Computed values

We ran DFT (r2SCAN) on orthorhombic CaMg3Ag intermetallic (#65) and found that its imaginary part of the interband dielectric function at 0.5 eV is 84, its imaginary part of the interband dielectric function at 0.75 eV is 45, its imaginary part of the interband dielectric function at 1 eV is 29, its imaginary part of the interband dielectric function at 1.25 eV is 26, its imaginary part of the interband dielectric function at 1.5 eV is 28 and its imaginary part of the interband dielectric function at 2 eV is 10.
When K2Hg2Br5 (C2/m) is calculated with r²SCAN+rVV10, the imaginary part of the interband dielectric function at 0.5 eV is 0.00, the imaginary part of the interband dielectric function at 0.75 eV is 0.00, the imaginary part of the interband dielectric function at 1 eV is 1.4, the imaginary part of the interband dielectric function at 1.25 eV is 11, the imaginary part of the interband dielectric function at 1.5 eV is 7.6 and the imaginary part of the interband dielectric function at 2 eV is 0.00.
We ran r²SCAN+rVV10 on monoclinic barium gold arsenide Ba3Au2As4 (#12) and found that its imaginary part of the interband dielectric function at 0.5 eV is 44, its imaginary part of the interband dielectric function at 0.75 eV is 23, its imaginary part of the interband dielectric function at 1 eV is 10, its imaginary part of the interband dielectric function at 1.25 eV is 6.3, its imaginary part of the interband dielectric function at 1.5 eV is 8.4 and its imaginary part of the interband dielectric function at 2 eV is 9.6.
When tetragonal cesium silver chloride Cs2Ag2Cl5 (#123) is calculated with r²SCAN+rVV10, the imaginary part of the interband dielectric function at 3 eV is 0.03 and the imaginary part of the interband dielectric function at 5 eV is 1.2.
When tetragonal calcium platinum silicide CaPtSi3 (#107) is calculated with DFT (r2SCAN), the imaginary part of the interband dielectric function at 0.5 eV is 39, the imaginary part of the interband dielectric function at 0.75 eV is 50, the imaginary part of the interband dielectric function at 1 eV is 40, the imaginary part of the interband dielectric function at 1.25 eV is 36, the imaginary part of the interband dielectric function at 1.5 eV is 23 and the imaginary part of the interband dielectric function at 2 eV is 13.
When Hf5Ge3B (P63/mcm) is calculated with DFT (r2SCAN), the imaginary part of the interband dielectric function at 3 eV is 16 and the imaginary part of the interband dielectric function at 5 eV is 11.
When orthorhombic Sr2Ag4Zn3 intermetallic (#69) is calculated with DFT (r2SCAN), the imaginary part of the interband dielectric function at 0.5 eV is 108, the imaginary part of the interband dielectric function at 0.75 eV is 51, the imaginary part of the interband dielectric function at 1 eV is 32, the imaginary part of the interband dielectric function at 1.25 eV is 26, the imaginary part of the interband dielectric function at 1.5 eV is 19 and the imaginary part of the interband dielectric function at 2 eV is 8.6.
When tetragonal calcium zinc germanide CaZn4Ge3 (#123) is calculated with DFT (r2SCAN), the imaginary part of the interband dielectric function at 0.5 eV is 43, the imaginary part of the interband dielectric function at 0.75 eV is 23, the imaginary part of the interband dielectric function at 1 eV is 14, the imaginary part of the interband dielectric function at 1.25 eV is 17, the imaginary part of the interband dielectric function at 1.5 eV is 29 and the imaginary part of the interband dielectric function at 2 eV is 24.
When tetragonal Y2PdPt9 intermetallic (#123) is calculated with DFT (r2SCAN), the imaginary part of the interband dielectric function at 3 eV is 16 and the imaginary part of the interband dielectric function at 5 eV is 9.2.
When TaPd2Pt4 (C2/m) is calculated with DFT (r2SCAN), the imaginary part of the interband dielectric function at 0.5 eV is 106, the imaginary part of the interband dielectric function at 0.75 eV is 80, the imaginary part of the interband dielectric function at 1 eV is 55, the imaginary part of the interband dielectric function at 1.25 eV is 47, the imaginary part of the interband dielectric function at 1.5 eV is 43 and the imaginary part of the interband dielectric function at 2 eV is 26.
When Rh3Pt (C2/m) is calculated with DFT (r2SCAN), the imaginary part of the interband dielectric function at 0.5 eV is 143, the imaginary part of the interband dielectric function at 0.75 eV is 75, the imaginary part of the interband dielectric function at 1 eV is 60, the imaginary part of the interband dielectric function at 1.25 eV is 49, the imaginary part of the interband dielectric function at 1.5 eV is 42 and the imaginary part of the interband dielectric function at 2 eV is 27.
We ran DFT (r2SCAN) on monoclinic TiIrZn3 intermetallic (#11) and found that its imaginary part of the interband dielectric function at 0.5 eV is 51, its imaginary part of the interband dielectric function at 0.75 eV is 47, its imaginary part of the interband dielectric function at 1 eV is 43, its imaginary part of the interband dielectric function at 1.25 eV is 41, its imaginary part of the interband dielectric function at 1.5 eV is 33 and its imaginary part of the interband dielectric function at 2 eV is 26.
When monoclinic platinum silver phosphide Pt3AgP (#12) is calculated with DFT (r2SCAN), the imaginary part of the interband dielectric function at 0.5 eV is 32, the imaginary part of the interband dielectric function at 0.75 eV is 36, the imaginary part of the interband dielectric function at 1 eV is 40, the imaginary part of the interband dielectric function at 1.25 eV is 31, the imaginary part of the interband dielectric function at 1.5 eV is 22 and the imaginary part of the interband dielectric function at 2 eV is 16.
When trigonal Ti3Rh2Zn intermetallic (#164) is calculated with DFT (r2SCAN), the imaginary part of the interband dielectric function at 3 eV is 16 and the imaginary part of the interband dielectric function at 5 eV is 11.
When cubic MgNi4Rh intermetallic (#216) is calculated with DFT (r2SCAN), the imaginary part of the interband dielectric function at 0.5 eV is 108, the imaginary part of the interband dielectric function at 0.75 eV is 67, the imaginary part of the interband dielectric function at 1 eV is 46, the imaginary part of the interband dielectric function at 1.25 eV is 28, the imaginary part of the interband dielectric function at 1.5 eV is 23 and the imaginary part of the interband dielectric function at 2 eV is 21.
We ran DFT (r2SCAN) on trigonal palladium copper arsenide Pd4Cu3As2 (#164) and found that its imaginary part of the interband dielectric function at 3 eV is 11 and its imaginary part of the interband dielectric function at 5 eV is 6.8.